Simulation summary

| Crystal | Symmetry | Method | Unit cell dimension a [Å] | Lattice parameter c [Å] |
|---|---|---|---|---|
| In4AlP4As | I-4m2 | r²SCAN | 4.140 | 29.30 |